r2SCAN+rVV10 run on 4H SiC(0001)A on P63/mmc MoTe2(0001) finished: work of separation = 0.680 J/m², shortest distance across = 2.12 Å, interface dipole = 0.647 eV
r2SCAN meta-GGA run on stack with a mixed oxide of tungsten (75%) and aluminum (25%) between amorphous SiO2 and amorphous HfO2 (remark: a learned potential made the glass) finished: threshold shift = -0.057 V, added thickness = 3.80 Å, energy per cation from its crystalline oxide = 0.223 eV
r2SCAN+rVV10 run on P63/mmc AuSn(10-11) on F-43m YNiSb(100) (remark: this method failed a lab check: work of separation) finished: work of separation = 1.89 J/m²
r2SCAN+rVV10 run on P-6m2 WN(0001)/R-3m Bi2Te3(0001) finished: shortest distance across = 2.70 Å, interface dipole = 0.887 eV